DFT results

[r²SCAN] LaRuPtGe2 [P4/nmm]: imaginary dielectric function ε_2 (interband only) at 3 eV = 11, imaginary dielectric function ε_2 (interband only) at 5 eV = 9.2